Calculated properties

trigonal PdAuSb2 in P-3m1, trigonal; r²SCAN; density 10.20 g/cm³; energy above competing phases 28 meV/atom; cohesive energy 3.37 eV/atom; states at Fermi level 0.39 per eV per atom
tetragonal La4CoBi2 in I4/mmm, tetragonal; r2SCAN+rVV10; density 7.73 g/cm³; energy above competing phases 17 meV/atom; cohesive energy 4.62 eV/atom; states at Fermi level 0.74 per eV per atom
tetragonal La3Zn2 in I4/mmm, tetragonal; r²SCAN; density 6.34 g/cm³; energy above competing phases 4 meV/atom; cohesive energy 3.22 eV/atom; states at Fermi level 0.88 per eV per atom
rhombohedral Cd3InSbTe3 in R3m, rhombohedral; r2SCAN+rVV10; density 5.71 g/cm³; energy above competing phases 44 meV/atom; cohesive energy 2.51 eV/atom
orthorhombic arsenic pentoxide (As2O5) in P212121, orthorhombic; r²SCAN; density 4.45 g/cm³; energy above competing phases -144 meV/atom; cohesive energy 4.06 eV/atom [observed: cohesive energy 4.0329 eV per atom (0 K); As2O5 (amorphous): density 4.32 g/cm³ (298 K)]
tetragonal NbAu in P4/nmm, tetragonal; r²SCAN; density 13.54 g/cm³; energy above competing phases 62 meV/atom; cohesive energy 5.02 eV/atom; states at Fermi level 0.74 per eV per atom
Zn3SeS2 in Imm2; r²SCAN; density 4.56 g/cm³; energy above competing phases 6 meV/atom; cohesive energy 3.07 eV/atom
tetragonal ordered Ba0.75Ca0.25ZrO3 in I4mm, tetragonal; r2SCAN+rVV10; density 5.83 g/cm³; energy above competing phases 36 meV/atom; cohesive energy 6.98 eV/atom
tetragonal ordered In0.75Ga0.25P in I-42m, tetragonal; r²SCAN; density 4.60 g/cm³; cohesive energy 3.35 eV/atom
triclinic RuIn32As7P24 in P1, triclinic; r2SCAN+rVV10; density 5.07 g/cm³; energy above competing phases 69 meV/atom; cohesive energy 3.38 eV/atom
orthorhombic Cu8Cd4Sn3TaTe8Se8 in Imm2, orthorhombic; r2SCAN+rVV10; density 6.13 g/cm³; energy above competing phases 106 meV/atom; cohesive energy 3.39 eV/atom
tetragonal Ba122 (BaFe2As2) in I4/mmm, tetragonal; r²SCAN; density 6.15 g/cm³; energy above competing phases -90 meV/atom; cohesive energy 4.11 eV/atom; states at Fermi level 0.09 per eV per atom
orthorhombic Rb5NdO4 in Pmmn, orthorhombic; r²SCAN; density 4.05 g/cm³; energy above competing phases 8 meV/atom
rhombohedral La3NiPt in R3, rhombohedral; r²SCAN; density 8.30 g/cm³; energy above competing phases 33 meV/atom; cohesive energy 5.05 eV/atom; states at Fermi level 0.96 per eV per atom
TiNiAs in Pnma; r²SCAN; density 7.38 g/cm³; energy above competing phases -36 meV/atom; cohesive energy 4.89 eV/atom; states at Fermi level 0.65 per eV per atom
Sc6Ni2Pd in P-3m1; r²SCAN; density 4.82 g/cm³; energy above competing phases 6 meV/atom; cohesive energy 4.62 eV/atom; states at Fermi level 0.81 per eV per atom
orthorhombic ZrMnNi in Amm2, orthorhombic; r²SCAN; density 7.45 g/cm³; energy above competing phases 29 meV/atom; cohesive energy 4.82 eV/atom; states at Fermi level 0.61 per eV per atom
Er2PtS in Cmcm; r²SCAN; density 11.03 g/cm³; energy above competing phases -2 meV/atom; states at Fermi level 0.39 per eV per atom
CuMoO4-III in P-1; r²SCAN; density 5.56 g/cm³; energy above competing phases -7 meV/atom; cohesive energy 5.13 eV/atom
2H-vanadium diselenide; r2SCAN+rVV10; density 5.61 g/cm³; energy above competing phases 6 meV/atom; cohesive energy 4.30 eV/atom
orthorhombic BaAg2SiTe4 in I222, orthorhombic; r2SCAN+rVV10; density 5.85 g/cm³; energy above competing phases 12 meV/atom; cohesive energy 3.52 eV/atom
monoclinic Li4Sr3Si2N6 in C2/m, monoclinic; r2SCAN+rVV10; density 3.95 g/cm³; energy above competing phases -22 meV/atom; cohesive energy 4.50 eV/atom
Pt2AlTe6 in P-31m; r2SCAN+D4; density 8.20 g/cm³; energy above competing phases 36 meV/atom; states at Fermi level 0.46 per eV per atom
VBe8Sn3Si4P16 in I-4; r²SCAN; density 3.13 g/cm³; energy above competing phases 75 meV/atom; cohesive energy 4.02 eV/atom
tetragonal Cs3Ag2Hg7 in I4/mmm, tetragonal; r2SCAN+rVV10; density 7.68 g/cm³; energy above competing phases 114 meV/atom; cohesive energy 1.27 eV/atom; states at Fermi level 0.57 per eV per atom
tetragonal Ho2Cu2Zn in P4/mbm, tetragonal; r²SCAN; density 8.96 g/cm³; energy above competing phases 41 meV/atom; states at Fermi level 0.81 per eV per atom
tetragonal K2MgSnTe4 in I-42m, tetragonal; r2SCAN+rVV10; density 4.49 g/cm³; energy above competing phases -25 meV/atom; cohesive energy 3.04 eV/atom
Nd2MgTiO6 in P21/c; r²SCAN; density 6.36 g/cm³; energy above competing phases -26 meV/atom
L12 ScIn3; LDA; density 7.63 g/cm³; energy above competing phases -28 meV/atom; states at Fermi level 0.52 per eV per atom
hexagonal SrPt3Cu2 in P6/mmm, hexagonal; PBEsol; density 12.97 g/cm³; states at Fermi level 0.55 per eV per atom
Y7CdZr8N16 in P-1; r²SCAN; density 6.68 g/cm³; energy above competing phases 56 meV/atom; cohesive energy 6.59 eV/atom; states at Fermi level 0.24 per eV per atom
HfZrO in P21/c; r²SCAN; density 10.16 g/cm³; energy above competing phases 23 meV/atom; cohesive energy 6.90 eV/atom; states at Fermi level 0.28 per eV per atom